Computed values

formula & case & theory & remark & quadrupole coupling C_Q of ¹⁷O [MHz] & field-gradient asymmetry η \\
\hline
amorphous InGaZnO4 with a low mass density of 5.24 g cm⁻³ & O atom (neighbours Zn at 1.93 Å (which has 3 O), In at 2.11 Å (5 O), In at 2.14 Å (5 O); 3.42 Å from the defect) at an O vacancy (charge +2; the missing O was bonded to 2 Ga and 1 Zn; nearest metals Ga at 2.2 Å, Zn at 2.3 Å, Ga at 2.6 Å, Zn at 3.0 Å and Ga at 3.3 Å) & LAK on r2SCAN geometries & such values missed their lab check; a learned potential made the glass; the structure isn't a minimum in HSE06; includes a lasting rearrangement of the glass & 4.77 & 0.25 \\